r2SCAN+rVV10 run on glassy ZrO2, reaction Zr-O + H2S → Zr-SH + H-O of one molecule with one Zr-O bond, at one 2.23 Å bond picked for a low transition state, with the attacked Zr bonded to 6 O, and the leaving O to 4 Zr at angles of 96°, 100° and 121° to the bond, with the molecule beside it, before it reacts (remark: a learned potential made the glass; other bonds change too) finished: internuclear distance r between the attacked zirconium and the leaving oxygen = 2.29 angstrom, Zr–S distance (attacked atom to the molecule's S) = 3.39 angstrom, S–H distance (S from the molecule, H the transferred atom) = 1.35 angstrom, distance between the leaving-group oxygen and the transferring hydrogen = 4.04 angstrom